a-Al2O3 with an areal fluorine density of 7.2×10¹⁴ cm⁻², ligand transfer F* + SiHCl(CH3)2 → Cl* + SiHF(CH3)2, which hands Cl to a top Al atom (originally bonded to 2 O and 2 F), 1.11 nm² surface cell by r2SCAN+rVV10 (remark: one patch of a glass that a learned potential made; the surface is metastable, as it has a lower form) -> q_Bader(Al, reacting atom) at the TS 2.59 e, q_Bader(F, reacting atom) at the TS -0.91 e, q_Bader(Si, reacting atom) at the TS 2.92 e, q_Bader(Cl, reacting atom) at the TS -0.78 e